[r2SCAN+rVV10] one Cl atom on free-standing monolayer h-BN with a vacancy cluster of one B and its three nearest neighbours, at the transition state for passing through (remark: bonds of the sheet break open): out-of-plane distance from the sheet's midplane = 0.00 Å, Bader charge on Cl = -0.75 e, magnetic moment on Cl within the projector augmented-wave sphere = 0.00 μB, smallest separation between the guest chlorine and any boron atom of the host sheet = 1.80 Å, greatest distance by which a membrane atom is displaced = 0.43 Å, strain energy of the sheet = 2.42 eV